According to PET-OMAD-S (machine-learned potential), CuRu$_3$ (Pmm2) has a formation enthalpy of 0.2 eV/atom. According to GGA-PBE, GeS$_2$Sn (P4mm) (remark: doubtful: it includes the strain energy of another functional's geometry) has a formation enthalpy of -0.2 eV/atom. At the GGA-PBEsol level, Al$_3$B$_2$GaN$_6$ (P31m) shows a formation enthalpy of -1.1 eV/atom. According to GGA-PBE, As$_4$Sn$_3$Zn$_3$ (P$\bar{4}$2m) (remark: doubtful: it relaxed to a cell whose proportions differ from the given one's by over 8%) has a formation enthalpy of 0.1 eV/atom.